PBEsol on HSE06 geometries predicts that Co on Al's site in α-Al2O3 (R-3c) (charge -2, spin 1, about C3 symmetry, nucleus: Co with 6 O at 2.04 to 2.18 Å, part of the defect and with the most spin) (remark: not checked against measurements) has a ⁵⁹Co nuclear quadrupole coupling constant of 2.71 MHz.
r2SCAN on HSE06 geometries predicts that Co on Ti's site in anatase TiO2 (I41/amd) (charge -2, spin 3/2, about C2 symmetry, nucleus: Co with 6 O at 2.02 to 2.13 Å, part of the defect and with the most spin) (remark: not checked against measurements) has a ⁵⁹Co nuclear quadrupole coupling constant of 90.3 MHz.
DD-PBE0 on HSE06 geometries predicts that Co_{i} in gallium arsenide GaAs (charge +1, spin 1, about Td symmetry, nucleus: Co with 4 Ga at 2.57 Å and 6 As at 2.83 Å, part of the defect and with the most spin) (remark: not checked against measurements) has a ⁵⁹Co nuclear quadrupole coupling constant of 0.00 MHz.
HSE06 gives the Co_{i}-In_{Si} complex in Si (charge 0, spin 1, about C3v symmetry, nucleus: Co with 9 Si at 2.46 to 2.80 Å and 1 In at 2.57 Å, part of the defect and with the most spin) (remark: not checked against measurements) a ⁵⁹Co nuclear quadrupole coupling constant of 9.93 MHz and an asymmetry parameter η of 0.00.